| crystal | system | theory | remark | result |
|---|---|---|---|---|
| amorphous HfO2 with 6.7 OH/nm² | reaction Mo(PhEt)2 → Mo(PhEt)* + PhEt (Mo(PhEt)2 = bis(ethylbenzene)molybdenum), 1.19 nm² periodic slab model | optB88-vdW//r²SCAN+rVV10 | r2SCAN+rVV10 missed its lab check on barriers; a lower path may exist; an approximate top, which may be no true saddle; crowded by its periodic images; its electronic state is in doubt; one patch of a glass that a learned potential made; the saddle covers only part of the step | activation barrier (from the adsorbed state) 2.08 eV; transition-state energy (relative to the separated reactants) 0.56 eV |
| pristine (100) surface of TiN | reaction C4H7O2* + H2 → nPrCOOH + H* at a full inhibitor layer of butanoic acid (bound by nPrCOOH → C4H7O2* + ½ H2; 5.6 per nm²), 1.78 nm² periodic slab model | r²SCAN+rVV10 | this method missed its lab check on layers' densities and losses; other bonds change too | activation barrier (from the adsorbed state) 2.55 eV; transition-state energy (relative to the separated reactants) 2.51 eV; reaction energy (from the separated reactants to the adsorbed products) 1.33 eV; reaction energy (from the separated reactants to the separated products) 2.84 eV; desorption energy of the gaseous product 1.52 eV |